Calculated properties

r2SCAN meta-GGA gives ordered YGa2.5Al0.5 (space group I4/mmm, No. 139) a reflectance (450 nm) of 71 %, a reflectance (550 nm) of 71 %, a reflectance (633 nm) of 69 % and a reflectance (650 nm) of 69 %.
r2SCAN+rVV10 gives HfSnF6 (space group P2/c, No. 13) a volume of 13.3 Å³/atom.
r2SCAN meta-GGA predicts that Y2Rh6BC (space group Fm-3m) (remark: metallic, and in good metals electrons carry most of the heat) has a bulk over shear modulus of 2.45, a longitudinal sound speed of 5.78 km/s, a transverse sound speed of 2.97 km/s, a mean sound speed of 3.33 km/s, a Debye temperature of 407 K and a minimum lattice thermal conductivity of 1.1 W/(m K).
r2SCAN meta-GGA gives ZrRu3Al2 (space group P4/mmm, No. 123) a mean Bader basin volume (Zr) of 12.1 Å³, a mean Bader basin volume (Ru) of 21.3 Å³ and a mean Bader basin volume (Al) of 5.9 Å³.
r2SCAN meta-GGA gives Y3Ga12Al (space group P4/mmm, No. 123) a field gradient Vzz (Al) of 0.27 ×10²¹ V/m², a field gradient's asymmetry (Al) of 0.00, a quadrupole coupling size (Al) of 0.944 MHz and a highest NQR line (Al) of 0.283 MHz.
r2SCAN meta-GGA predicts that LaCoN3 (space group C2/m) has an electrons per atom (filled shells, N 2p) of 3.4 and a band centre from the valence band top (filled shells, N 2p) of -5.59 eV.
r2SCAN+U gives FeNpO4 (space group P21/c, No. 14) a theoretical band gap of 0.71 eV.
r2SCAN meta-GGA predicts that SrPt2In (space group Pmma) has a field gradient Vzz (Sr) of -3.36 ×10²¹ V/m², a field gradient's asymmetry (Sr) of 0.81, a quadrupole coupling size (Sr) of 24.8 MHz, a highest NQR line (Sr) of 3.90 MHz, a field gradient Vzz (In) of 15.3 ×10²¹ V/m² and a field gradient's asymmetry (In) of 0.00.
r2SCAN+U gives CrNb2O6 (space group C2/c, No. 15) an elastic constant (C11) of 192 GPa, an elastic constant (C12) of 54.2 GPa, an elastic constant (C13) of 108 GPa, an elastic constant (C22) of 146 GPa, an elastic constant (C23) of 83.7 GPa and an elastic constant (C33) of 257 GPa.
r2SCAN with spin–orbit coupling gives BaLaAgTe3 (space group Cmcm, No. 63) a valence spin splitting of 0.00 meV, a valence spin splitting coefficient α of 0.00 eV Å, a conduction spin splitting of 0.00 meV and a conduction spin splitting coefficient α of 0.00 eV Å.
r2SCAN meta-GGA predicts that CaLaSi3 (space group Cmcm, No. 63) (remark: metallic, and in good metals electrons carry most of the heat) has a bulk over shear modulus of 1.52, a longitudinal sound speed of 5.93 km/s, a transverse sound speed of 3.51 km/s, a mean sound speed of 3.89 km/s, a Debye temperature of 410 K and a minimum lattice thermal conductivity of 0.91 W/(m K).
r2SCAN+rVV10 gives Na3AgU2Te6 (space group C2/m, No. 12) a hole mass (at 4° from a) of 3.6 m_e, a hole mass (along b) of 5.4 m_e and a hole mass (at 4° from the normal to the ab plane) of 31 m_e.
r2SCAN meta-GGA predicts that Mg6AuZn (space group I4/mmm) has a unscreened plasma energy of free electrons of 7.43 eV, a least unscreened plasma energy over polarisations of 7.19 eV, a lowest plasmon of 10.97 eV, a plasmonic quality −ε1/ε2 at 633 nm of 2.1, a sunlight absorbed by an opaque piece of 14 % and a daylight through a 10 nm film of 21 %.
r2SCAN meta-GGA gives CrRuIrGa (space group F-43m, No. 216) a sizes of spin moments (with spin-orbit coupling, Cr) of 2.35 μB.
r2SCAN meta-GGA predicts that Ti2PdPt9 (space group P4/mmm) has a mean Bader charge (Ti) of 1.70 e, a mean Bader charge (Pd) of 0.10 e and a mean Bader charge (Pt) of -0.39 e.
r2SCAN+U gives PrMn7O12 (space group C2/m, No. 12) a states at the Fermi level of 0.14 per eV per atom.
r2SCAN meta-GGA gives CaMg4Zn2 (space group Cmmm) a mean Bader basin volume (Ca) of 16.0 Å³, a mean Bader basin volume (Mg) of 15.1 Å³ and a mean Bader basin volume (Zn) of 40.2 Å³.
r2SCAN meta-GGA gives Ti5Nb2Mo2 (space group C2/m, No. 12) a volume of 16.8 Å³/atom.
r2SCAN+U shifted to the HSE06 gap gives LaCrTaO6 (space group P-31c) a refractive index at 589 nm (across c) of 2.22 and a refractive index at 589 nm (along c) of 2.14.
r2SCAN+rVV10 shifted to the HSE06 gap gives TlNdBr4 (space group C2/c, No. 15) a refractive index at long wavelengths of 1.91, an electronic permittivity of 3.66, a refractive index at 589 nm of 1.97, a birefringence at long wavelengths of 0.079, a birefringence at 589 nm of 0.092 and a Abbe number of 22.
r2SCAN meta-GGA gives Sc3PdC4 (space group Immm, No. 71) an interband ε2 (0.5 eV) of 19, an interband ε2 (0.75 eV) of 24, an interband ε2 (1 eV) of 27, an interband ε2 (1.25 eV) of 30, an interband ε2 (1.5 eV) of 25 and an interband ε2 (2 eV) of 12.
r2SCAN meta-GGA predicts that Zr3WN6 (space group Cmc21, No. 36) has a gap slope with pressure of -13.5 meV/GPa, a theoretical gap slope with log volume of 2.50 eV, a theoretical least direct gap slope with log volume of 3.15 eV and a hydrostatic bulk modulus of 186 GPa.
r2SCAN meta-GGA gives Ni6GaGe (space group Fm-3m, No. 225) a colour CIELAB (L*) of 86, a colour CIELAB (a*) of -3, a colour CIELAB (b*) of 7 and a colour CIELAB (C*) of 7.
r2SCAN+rVV10 gives TlBiSnS3 (space group P21/m) an electron mass (along b) of 0.19 m_e, an electron mass (at 9° from [10−1]) of 0.21 m_e and an electron mass (at 18° from [101]) of 0.32 m_e.